DFT results

When orthorhombic CdPd2Pt (Cmmm, #65) is calculated with PBEsol+DMFT, the max. long-lived d moment (PM state) is 0.043 μ_B, the instantaneous d-shell moment (maximum over sites) is 0.629 μ_B and the quasiparticle mass renormalization is 1.035. We ran PBE0 on tetragonal Sn2CdBeP4 (I-4, #82) and found that its calculated minimum direct band gap is 2.229 eV. We ran PET-OMat-S (machine-learned potential) on monoclinic Ga3InAs3N (Pm, #6) and found that its lowest optical phonon frequency at Γ (imaginary shown as negative) is 47.91 1/cm. When rhombohedral InTi2N (R3m, #160) is calculated with r2SCAN meta-GGA, the ab-plane electron-phonon resistivity at 300 K is 27.01 μΩ-cm, the phonon contribution to the c-axis resistivity at 300 K is 73.88 μΩ-cm, the dimensionless electron–phonon coupling λel-ph is 0.420 and the electron MFP at 300 K is 5.414 nm. We ran r2SCAN-L on orthorhombic Sc3GeSe2 (Immm, #71) and found that its formation enthalpy is -1.51 eV per atom. We ran WC on rhombohedral InYS2 (R-3m, #166) and found that its hole effective mass mh* harmonically averaged over directions is 0.294 m0. When tetragonal CdRb2F2I2 (I4/mmm, #139) (-1.5% (001) biaxial strain, out-of-plane dimension fixed) is calculated with CAM-B3LYP, the calculated minimum direct band gap is 6.409 eV. We ran DD-RSH-CAM on wurtzite cadmium(II) selenide (at 1 GPa) and found that its calculated minimum direct band gap is 1.766 eV. Measurements on CdSe (hexagonal, P63mc) at ambient pressure find a band gap of 1.7 eV. When CoPdAg2In (P3m1) (+2.4% biaxial strain in the (0001) plane) is calculated with r2SCAN+rVV10, the average volume per atom is 18.4 Å3/atom. We ran MS1 on monoclinic ordered Mg0.25Cd0.75Te0.75Se0.25 (Pm, #6) and found that its formation enthalpy is -0.61 eV per atom. We ran r2SCAN meta-GGA on Cd3Zn2STe4 (R3m) (remark: doubtful) and found that its c-axis phonon thermal conductivity κph at T = 300 K is 2.942 W/(m K). We ran HSE06 hybrid DFT on monoclinic ordered Cs0.5K0.5AgO2 (C2, #5) and found that its highest Γ-point phonon frequency of the simulation cell is 614.1 1/cm and its energy of mixing ΔE_mix (reference states: CsAgO2 and KAgO2, both in space group C2/c) is 15.77 meV/atom.